{"compound": "tetragonal Cu2Al5(101)", "space_group": "I4/mmm", "system": "8.3 Å film", "method": "MACE-MPA-0 (machine-learned potential)", "surface energy γ [J/m²]": 1.06}
{"compound": "orthorhombic U2CrN3(010)", "space_group": "Immm", "system": "5.5 Å film", "method": "MACE-MPA-0 (machine-learned potential)", "surface energy γ [J/m²]": 1.91}
{"compound": "BaFe2Se4", "space_group": "I4/m", "system": "(100) surface, 7.7 Å film", "method": "SevenNet-l3i5 (machine-learned potential)", "surface energy γ [J/m²]": 0.07}
{"compound": "tetragonal SrZn2Ge2(100)", "space_group": "P4/nmm", "system": "4.3 Å film", "method": "DFT-PBEsol", "surface energy γ [J/m²]": 0.86}
{"compound": "orthorhombic LaYPd2In4(010)", "space_group": "Amm2", "system": "4.6 Å film", "method": "r²SCAN+D3(BJ)-ATM", "remark": "doubtful: it includes the strain energy of another functional's geometry", "surface energy γ [J/m²]": 1.19}
{"compound": "monoclinic KCN(010)", "space_group": "Cc", "system": "8.7 Å film", "method": "DFT (LDA)", "remark": "doubtful: it includes the strain energy of another functional's geometry", "surface energy γ [J/m²]": 0.28}
{"compound": "rhombohedral VPd2Au(11-20)", "space_group": "R3m", "system": "8.3 Å film", "method": "DFT-PBEsol", "surface energy γ [J/m²]": 1.83}
{"compound": "VTaO4", "space_group": "P21/c", "system": "(010) surface, 4.7 Å film", "method": "GAM", "remark": "doubtful: it includes the strain energy of another functional's geometry", "surface energy γ [J/m²]": 0.83}
{"compound": "Sc3Hf2ZrN6", "space_group": "C2/m", "system": "(010) surface, 9.5 Å film", "method": "hybrid DFT (HSE06)", "remark": "doubtful: it includes the strain energy of another functional's geometry", "surface energy γ [J/m²]": 3.21}
{"compound": "monoclinic Sc6GeS5(010)", "space_group": "C2/m", "system": "5.5 Å film", "method": "r²SCAN+SOC", "surface energy γ [J/m²]": 1.13}
{"compound": "Pb2SnSTe2", "space_group": "P3m1", "system": "(11-20) surface, 6.6 Å film", "method": "r²SCAN+rVV10+SOC", "surface energy γ [J/m²]": 0.47}
{"compound": "brookite (TiO2)", "system": "(010) face, 4.6 Å film", "method": "Buckingham (force field)", "surface energy γ [J/m²]": 2.11, "observed": "TiO2 (brookite, Pbca): mean surface energy 1 J/m² (calorimetry)"}
{"compound": "rhombohedral Ga3Al2N2As3(11-20)", "space_group": "R3m", "system": "5.5 Å film", "method": "HSE03", "remark": "doubtful: it includes the strain energy of another functional's geometry", "surface energy γ [J/m²]": 0.42}
{"compound": "hexagonal Y3CBi(10-10)", "space_group": "P63/mmc", "system": "17.5 Å film", "method": "DFT (r2SCAN)", "surface energy γ [J/m²]": 0.54}
{"compound": "orthorhombic Al2SSe2(010)", "space_group": "Imm2", "system": "11.3 Å film", "method": "SCAN", "remark": "doubtful: it includes the strain energy of another functional's geometry", "surface energy γ [J/m²]": 0.63}
{"compound": "CdHgZn3Te5", "space_group": "R3m", "system": "(11-20) surface, 8.8 Å film", "method": "hybrid DFT (HSE06)", "surface energy γ [J/m²]": 0.20}
{"compound": "monoclinic LaAg5Zn7(100)", "space_group": "C2", "system": "9.1 Å film", "method": "DFT (r2SCAN)", "surface energy γ [J/m²]": 1.05}
{"compound": "tetragonal ScHfCoZn(110)", "space_group": "P4mm", "system": "6.7 Å film", "method": "r²SCAN+rVV10", "remark": "doubtful: it includes the strain energy of another functional's geometry", "surface energy γ [J/m²]": 1.99}
{"compound": "La5PAs4", "space_group": "Immm", "system": "(100) surface, 8.6 Å film", "method": "DFT (LDA)", "remark": "doubtful: it includes the strain energy of another functional's geometry", "surface energy γ [J/m²]": 1.31}
{"compound": "tetragonal Ti3MoRh2(110)", "space_group": "P4/mmm", "system": "8.8 Å film", "method": "hybrid DFT (HSE06)", "remark": "doubtful: it includes the strain energy of another functional's geometry", "surface energy γ [J/m²]": 2.30}
{"compound": "tetragonal Sc4AuGa3(110)", "space_group": "P4/mmm", "system": "7.1 Å film", "method": "DFT-PBEsol", "surface energy γ [J/m²]": 1.33}
{"compound": "AgSbSe", "space_group": "Pnma", "system": "(010) surface, 6.4 Å film", "method": "r²SCAN+rVV10+SOC", "remark": "doubtful: it includes the strain energy of another functional's geometry", "surface energy γ [J/m²]": 0.35}
{"compound": "tetragonal CoNi4(101)", "space_group": "I4/m", "system": "8.8 Å film", "method": "hybrid DFT (HSE06)", "remark": "doubtful: it includes the strain energy of another functional's geometry", "surface energy γ [J/m²]": 1.95}
{"compound": "tetragonal NaLaTiO4(100)", "space_group": "P4/nmm", "system": "7.5 Å film", "method": "MACE-MPA-0 (machine-learned potential)", "surface energy γ [J/m²]": 0.79}
{"compound": "rhombohedral Sc4Pt3Ga(11-20)", "space_group": "R-3m", "system": "11.6 Å film", "method": "DFT (r2SCAN)", "surface energy γ [J/m²]": 1.23}
{"compound": "hexagonal Zr2Sn(11-20)", "space_group": "P63/mmc", "system": "10.0 Å film", "method": "HISS", "remark": "doubtful: it includes the strain energy of another functional's geometry", "surface energy γ [J/m²]": 1.51}
{"compound": "tetragonal Cs4PtO4(001)", "space_group": "I4/m", "system": "8.8 Å film", "method": "DFT (r2SCAN)", "surface energy γ [J/m²]": 0.24}
{"compound": "Z-phase NbCrN(101)", "system": "8.3 Å film", "method": "r²SCAN+rVV10", "surface energy γ [J/m²]": 4.03}
{"compound": "rhombohedral SrPtO3(11-20)", "space_group": "R-3", "system": "11.1 Å film", "method": "DFT (r2SCAN)", "surface energy γ [J/m²]": 1.09}
{"compound": "Zr3Fe", "space_group": "Cmcm", "system": "(100) surface, 4.9 Å film", "method": "r²SCAN+rVV10", "remark": "doubtful: it includes the strain energy of another functional's geometry", "surface energy γ [J/m²]": 1.87}
{"compound": "orthorhombic Sr4Ag(010)", "space_group": "Fdd2", "system": "11.3 Å film", "method": "MS-PBEl", "remark": "doubtful: it includes the strain energy of another functional's geometry", "surface energy γ [J/m²]": 0.45}
{"compound": "tetragonal VNi(110)", "space_group": "P4/mmm", "system": "7.0 Å film", "method": "PET-OMat-S (machine-learned potential)", "surface energy γ [J/m²]": 2.70}